DFT results

We ran r2SCAN+rVV10 on the reaction PH2C(CH3)3(g) → PHC(CH3)3* + H* (dissociative adsorption) at the two atoms of one dimer (bare Ge and bare Ge) on clean Ge(001)-2×1 (2.56 nm² cell) and found that its length of the new P-Ge bond in the product is 2.33 Å and its length of the new H-Ge bond in the product is 1.54 Å.